Simulation summary

When ordered ZnS₀.₂Se₀.₆Te₀.₂ in Imm2 (-1.6% biaxial strain in the (001) plane) is calculated with PET-OMAD-S (machine-learned potential), the volume is 22.5 Å3/atom.
We ran PBE on SrCaTi2O6 in Imm2 and found that its calculated lowest direct band-gap energy E_dir is 2.348 eV.
We ran rev-vdW-DF2 on YNbO4 in P21 and found that its CBM effective mass is 1.66 m0.
When MnCdB₄H₁₆ in Cmm2 is calculated with PBEsol, the calculated density is 2.004 g cm⁻³, the mean distance to the closest neighbouring atom is 1.304 Å, the cell length a is 8.131 Å, the lattice parameter b is 8.220 Å, the lattice constant c is 5.622 Å and the average distance from the Mn site to its 12 nearest neighbors is 2.175 Å.
We ran PBEsol on SrCaFeBiO₆ in F4̄3m (on the lattice of SrCaFeNbO6) and found that its mean distance to the closest neighbouring atom is 2.014 Å and its average distance from the Bi site to its 6 nearest neighbors is 2.035 Å.
We ran PW91 on PtTe in P6₃/mmc and found that its density of states N(E) averaged over approximately EF ± 0.2 eV is 0.545 states/eV per atom and its Fermi velocity averaged over the Fermi surface is 6.662 10⁵ m/s.
We ran Stillinger-Weber (force field) on ordered Zn₀.₅Hg₀.₅Se₀.₅Te₀.₅ in P3m1 (remark: without LO-TO splitting) and found that its ω_max(Γ) is 306 cm^-1.
When Ca2Si in P63/mmc is calculated with PBE, the volume is 26.2 Å3/atom.